Crystal  System  Functional  Remark  ¹⁷O quadrupolar coupling constant C_Q [MHz]  Quadrupolar asymmetry
low-density a-InGaZnO₄ (ρ = 4.75 g/cm³)  O atom (bonded to 3 In and 1 Ga; to 2 In and 1 Ga without the defect; 3.49 Å from the defect) at interstitial H (charge +1; as a hydroxyl; nearest metals Zn at 2.4 Å, Ga at 2.5 Å, Ga at 2.6 Å, In at 2.8 Å and In at 3.0 Å)  r²SCAN  such values missed their lab check; a learned potential made the glass; includes a lasting rearrangement of the glass  -3.16  0.86